DFT results

## SnGePbSiO8 in #44
DFT-r2SCAN results
hole mass (harmonic mean over directions): 1.472 m_e

## cubic potassium hexachlorotellurate, at a pressure of 1 GPa
DFT-PBE results
hole mass (harmonic mean over directions): 1.843 m_e

## SnGeO4 in Cmmm
SevenNet-l3i5 (machine-learned potential) results
lowest optical phonon at the zone centre (negative if imaginary): 122.2 cm⁻¹

## CsTlAs2F12 in #2, (001) in-plane biaxial strain of -2.4%
HSE06@PBE results
computed smallest direct gap: 6.394 eV

## NbV2O6 in P-3m1, on the lattice of NbZr2O6
DFT-PBE results
remark: doubtful
largest spin moment on one atom: 1.290 μB

## Li2NiP2O7 in #74
DFT-PBE results
formation energy: -2.03 eV per atom

## Na2BaNBr in #123, (110) in-plane biaxial strain of +1%
PBE+D3(BJ) results
density of states within about 0.2 eV of the Fermi level: 0.305 states/eV per atom

## BSb3As4 in #38
DFT (LDA) results
remark: doubtful: it includes the strain energy of another functional's geometry
formation energy: 0.26 eV per atom

## HfTiZr2O8 in Immm
DFT-PBE results
remark: without LO-TO splitting
highest zone-center phonon: 763 cm⁻¹

## ZnSiO3 (zinc metasilicate) in #8
DFT-r2SCAN results
computed smallest direct gap: 1.650 eV

## Rb2NaBiCl6 in #123, (001) in-plane biaxial strain of +2%
DFT (LDA) results
volume: 31.4 Å³ per atom

## SnSi7 in P-43m
DFT-PBE results
volume: 22.1 Å³ per atom

## InAgSi2O6 in #121
DFT-PBE results
computed band gap: 0.23 eV

## LiCaHGeO4 in #4, at the lattice parameters of LiCaHSiO4
DFT-PBEsol results
electron effective mass: 0.48 electron masses

## Ba3GeSe4 in #221
DFT-PBEsol results
formation energy: -1.43 eV per atom

## 2H-aluminum nitride, (10-10) in-plane biaxial strain of -1.6%
r²SCAN+D3(BJ) results
lowest optical phonon at the zone centre (negative if imaginary): 249.2 cm⁻¹
mean electronic relative permittivity: 4.156
measured: unstrained AlN (P63mc): electronic permittivity 4.6

## TaWRh6 in #123
DFT-PBEsol results
remark: doubtful
formation energy: -0.45 eV per atom

## GeSi4C in #44
DFT (LDA) results
formation energy: 0.30 eV per atom

## ZrTiO4 (zirconium titanate) in #119, (001) in-plane biaxial strain of -1%
DFT-PBE results
volume: 13.1 Å³ per atom

## In5Al2GaSe8 in #5
optB86b-vdW results
remark: doubtful: it includes the strain energy of another functional's geometry
formation energy: -0.55 eV per atom

## InAl3N4 in Cm
DFT-PBE results
remark: doubtful: it includes the strain energy of another functional's geometry
formation energy: -0.97 eV per atom

## ZrSSe in #156
optB88-vdW results
lowest optical phonon at the zone centre (negative if imaginary): 110.2 cm⁻¹

## Mg2SiO4 (magnesium orthosilicate) in #164, uniaxial strain ε = +1% along [0001]
HSE06@PBE results
computed band gap: 6.53 eV
measured: unstrained Mg2SiO4 (forsterite, Pnma): optical gap 7.5 eV (single crystal, onset of absorption, possibly excitonic, band gap may be higher, optical transmission)

## cubic perovskite calcium tin oxide, at a pressure of 1.5 GPa
DFT-PBEsol results
computed smallest direct gap: 2.931 eV